Computed values

RPBE gives Pd-segregated Cu(111)/3C-SiC(1̄1̄1̄) coincidence interface, C-terminated (one solute atom per 0.72 nm², matched at 13:9 surface cells, rotated by 13.9°, SiC strained by -1.4% and -1.4%) (remark: the same calculation in r2SCAN missed its lab check; an idealized interface, with no sites tried inside the SiC; includes a transfer of charge that parted faces wouldn't have) a change in Griffith work of interfacial separation per solute atom (Rice-Wang, negative if embrittling), solute on the SiC fracture surface of 0.64 eV.
DFT-r2SCAN predicts that a V_O filled by one H in amorphous In-Sc-O, In:Sc = 5:1 (charge 0, with H bonded to In at 1.86 Å, In at 2.18 Å, Sc at 2.46 Å, and 2.48 Å from the nearest O) (remark: a learned potential made the glass) has a H Bader charge of -0.48 e.
ωB97X-D3(BJ) gives gaseous MgPh2⁺ (doublet, cation of: diphenylmagnesium) a Mg Hirshfeld charge of 0.61 e, a least positive Hirshfeld charge on one phenyl ligand of -0.21 e, a most positive Hirshfeld charge on one phenyl ligand of 0.60 e, a Hirshfeld spin on Mg of 0.01, a lowest Hirshfeld spin population on one phenyl ligand of 0.00 and a highest Hirshfeld spin population on one phenyl ligand of 0.99.
HSE06 ΔSCF on r2SCAN+rVV10 geometries gives a C atom (bonded to 3 H and Al; one of 2 alike) of intact adsorbed AlMe2Cl on AlN(101̄0) with 1 ML of OH on Al and 1 ML of H on N (1 ML = one per top-layer atom of that element) (coverage 1.08 per nm²) (remark: its lab check passed, but had no case like this; the surface is metastable, as it has a lower form) a C 1s binding energy (referenced to the vacuum level of the adsorbate-free surface, calibrated to one measured line) of 287.88 eV.